Computed values

Calculations on Ag3AlCa2Ge4 in #115 with r2SCAN meta-GGA yield an average interband ε₂ between 800 and 2500 nm of 18.

Calculations on Np2Rb3Te6Tl in #12 with r²SCAN+rVV10 yield a g(EF) of 0.26 per eV per atom.